{"compound": "Ta4CoP", "space_group": "P4/mcc", "system": "(101) surface, 5.7 Å film", "method": "r2SCAN", "mean distance to the nearest neighbour [Å]": 2.481, "distance between the film's outermost nuclei [Å]": 4.405, "shortest distance between two atoms [Å]": 2.348}
{"compound": "Sr₂Mg₄Sn₃Ge", "space_group": "C222, orthorhombic", "system": "Sb dopant on a Sn site (4-fold site), 1 out of 9", "method": "MS-B86bl", "remark": "doubtful: it includes the strain energy of another functional's geometry", "substitution energy [eV]": -0.35}
{"compound": "B₃Si", "space_group": "Imma, orthorhombic", "method": "r²SCAN+rVV10", "formation energy [eV/atom]": -0.04}
{"compound": "Sc6Ge2PTe3", "space_group": "C2/m", "system": "(010) surface, 5.9 Å film", "method": "HSE06", "density of states within about 0.2 eV of the Fermi level [states/eV per atom]": 0.453}
{"compound": "Pt₂Pd₃Zn₂", "space_group": "C2/m, monoclinic", "system": "(100) surface plane, 13.1 Å thin film", "method": "r2SCAN", "density of states within about 0.2 eV of the Fermi level [states/eV per atom]": 0.742}
{"compound": "CaAs₂", "space_group": "P2₁/m, monoclinic", "system": "(010) surface plane, 5.7 Å thin film", "method": "BLYP+D3(BJ)", "work function [eV]": 3.30}
{"compound": "BaCuSbSe3", "space_group": "P21/m", "system": "(010) surface, 8.2 Å film", "method": "LDA", "remark": "doubtful: it includes the strain energy of another functional's geometry", "surface energy [J/m2]": 0.52}
{"compound": "TaMnTe₂", "space_group": "P2₁/c, monoclinic", "system": "two-dimensional structure, 2L", "method": "LDA", "density of states within about 0.2 eV of the Fermi level [states/eV per atom]": 0.783}